First-principles data

Q: What does r2SCAN give for lanthanum tungsten oxide (LaWO4) in C2/c ((010) plane strained biaxially by +2%, remaining dimensions unchanged)?
A: The mean density of states in a window of roughly ±0.4 eV centred on EF is 0.447 states/eV per atom, the strain energy is 11.13 meV atom⁻¹ and the mean in-plane stress (negative in compression) is 6.426 GPa.

Task: estimate the HSE06 result for Y6GeTe3Se2 in C2/m.
Answer: mean density of states in a window of roughly ±0.4 eV centred on EF 0.341 states/eV per atom

Task: estimate the vdW-DF-cx result for intermetallic CrRhPtPd in P4mm.
Answer: mean density of states in a window of roughly ±0.4 eV centred on EF 1.032 states/eV per atom and largest atomic spin magnetic moment 2.090 μ_B

Q: What does r2SCAN+SOC give for Ti3TaSi4C8 in R3m (P = 6 GPa)?
A: The mean density of states in a window of roughly ±0.4 eV centred on EF is 0.161 states/eV per atom.

Q: What does rev-vdW-DF2 give for tantalum tungsten molybdenum selenide (Ta2WMoSe8) in P-6m2 (-1.6% strain applied along the [11-20] axis)?
A: The mean density of states in a window of roughly ±0.4 eV centred on EF is 0.383 states/eV per atom, the strain energy is 2.817 meV atom⁻¹ and the uniaxial tensile stress (negative in compression) is -2.578 GPa.

Q: What does rVV10 give for vanadium molybdenum tungsten sulfide (V2MoWS8) in Pmm2?
A: The mean density of states in a window of roughly ±0.4 eV centred on EF is 0.548 states/eV per atom, the isotropic shear modulus μ (Hill approximation) is 30.64 GPa, the modulus of elasticity (Hill average) is 77.61 GPa and the νH is 0.267.

Q: What does r2SCAN give for AgBiSb2Te4 in Pmmm (remark: doubtful)?
A: The mean density of states in a window of roughly ±0.4 eV centred on EF is 0.467 states/eV per atom.

Q: What does PBEsol give for intermetallic MnPt2 in Pnma?
A: The mean density of states in a window of roughly ±0.4 eV centred on EF is 0.705 states/eV per atom and the largest atomic spin magnetic moment is 3.516 μ_B.